KSbSTe (P2<sub>1</sub>/m) by HSE06 => electron band mass 0.21 m₀
B<sub>2</sub>AsP (P-4m2), m/n superlattice, m = 4, n = 4 by LDA => electron band mass 0.35 m₀